compound & symmetry & system & method & result \\
\hline
CuTaF8 & P2/c & - & r2SCAN+rVV10 & density 5.32 g cm⁻³; decomposition energy ΔE$_d$ (compound minus competing phases) 24 meV/atom; energy of cohesion 4.70 eV per atom \\
Sr2CuO3 & Immm & - & r2SCAN+U & total magnetic moment per atom 0.00 μB/atom \\
GaHfF7 & P21 & - & r2SCAN+rVV10 & density 5.87 g cm⁻³; decomposition energy ΔE$_d$ (compound minus competing phases) 22 meV/atom; energy of cohesion 5.34 eV per atom \\
hexagonal iron gallium rhodium oxide Fe$_3$GaRh$_2$O$_9$ & P6$_3$/mcm & (0001)-oriented surface & r2SCAN+U & surface energy 1.02 J/m^2 \\